Computed values

amorphous-Al2O3/β-Ga2O3(-201) stack, O atom (bonded to 3 Al at 1.77 to 1.83 Å; 3.6 Å from the defect's centre; 1.0 Å into the amorphous Al2O3 from the interface) at interstitial H (charge -1; 1.1 Å into the amorphous Al2O3 from the interface) in a stack by PBEsol ΔSCF on HSE06 geometries (remark: atoms' shifts narrowly missed their lab check; one small model of the interface; the glass has partly ordered) → ΔE_B(O 1s) relative to the same atom in the defect-free system -0.21 eV, O 1s core-level shift in the initial-state approximation, with respect to the same atom in the absence of the defect -0.22 eV, final-state (screening) contribution to the O 1s binding energy shift relative to the same atom in the defect-free structure 0.01 eV
amorphous phase of In-Ga-Zn-O with 10:1:1 cation stoichiometry, O atom (bonded to 4 In; 3.25 Å from the defect) at an O vacancy with one H 3.1 Å away (charge -1; as H on metal; the missing O was bonded to 4 In; the metals nearest to the vacant site are In at 1.7 Å, In at 1.9 Å, In at 2.2 Å, In at 3.1 Å and In at 3.7 Å) by r2SCAN meta-GGA (remark: not checked against measurements; a learned potential made the glass; it may ionize in a larger cell; metals trap two of the electrons, and in HSE06 such forms are almost never as stable as charge +1; without the cell's charged background, about 0.2 eV higher per unit of positive charge; with the core hole its sign may differ) → initial-state chemical shift of the O 1s binding energy from its mean in the defect-free film -0.05 eV, ΔE_B(O 1s, initial state) with respect to the same site in the defect-free cell 0.00 eV
Ni(CO)4 adsorbed on the Al/Ni-terminated NiAl(110) surface by r2SCAN+rVV10//rev-vdW-DF2 (remark: the same calculation in rev-vdW-DF2 missed its lab check) → adsorption energy (negative values indicate binding) -2.12 eV, formation energy (reference phases: Ni(s), CH4(g), H2O(g), H2(g)) 7.20 eV
OsAl (space group Pm-3m, No. 221), W impurity, rich limits set by the pure elements or spontaneous vacancies, ignoring other compounds by PBEsol on r2SCAN geometries (remark: the same calculation in r2SCAN missed its lab check) → activation energy for Al-vacancy-mediated diffusion at equilibrium under Os-rich conditions, referenced to the most stable site 7.73 eV, Al-rich equilibrium activation enthalpy of diffusion via V_Al, with its most stable site as the zero of energy 8.43 eV